| crystal | space group | method | result |
|---|---|---|---|
| HgGaCl4 | P-1 | r2SCAN+rVV10 | energy above the convex hull 0.0 meV atom⁻¹; cohesive energy per atom 2.70 eV per atom; density 4.31 g cm⁻³; formation energy per atom including spin-orbit coupling -1.187 eV per atom |
| orthorhombic CaGa | Cmcm, #63 | DFT (r2SCAN) | modulus of the gallium nuclear quadrupole coupling e²Qq/h 27.1 MHz; highest NQR transition frequency for Ga 13.5 MHz |